DFT results

Within DFT-PBEsol, orthorhombic TiTa$_{5}$NiPt [Pmm2] is found to have a volume of 16 Å³/atom.